Computed values

crystal	symmetry	case	theory	remark	result
hexagonal GaPdLu	P-62m, No. 189	-	r2SCAN	-	formation energy -0.9 eV per atom
tetragonal Pt2SmSi2	P4/nmm, No. 129	-	r2SCAN	-	volume 17 Å³ per atom
trigonal AlCo3Fe5Nb3	P3m1, No. 156	-	r2SCAN	-	formation energy -0.1 eV per atom
MnSnF6	R-3	-	r2SCAN+DMFT at 600 K	-	magnetic ions' share of the states at the poorer edge of the gap by DMFT, taken as 0 if there is no gap or a wide band sets it 1 %
orthorhombic OsMg2H4	Cmcm, No. 63	-	r2SCAN+rVV10	-	bulk modulus 77 GPa
tetragonal RuV2B2	P4/mbm, No. 127	-	r2SCAN	the magnetic order is undecided	magnetic moment 0.1 μB per atom
(100) orthorhombic SnNiSc surface	Pnma, No. 62	no spin	r2SCAN	-	surface energy 1.4 J/m²
monoclinic ScMn3Bi4O12	C2, No. 5	-	HSE06	-	computed band gap 2.6 eV
(10-1) monoclinic OsGe2 surface	C2/m, No. 12	-	r2SCAN	-	surface energy 1.2 J/m²
trigonal AuLaTe2	P3m1, No. 156	no spin	r2SCAN	-	computed least direct gap 0.46 eV
monoclinic PrKSiS4	P21, No. 4	-	DD-RSH-CAM	4f levels left out	computed band gap 4.5 eV
rhombohedral LaSiTe3	R-3, No. 148	light: lamp, lifetime: 1, gap: HSE06, bands: semilocal	HSE06, with r2SCAN's spin-orbit correction	-	computed band gap in the cell 1.56 eV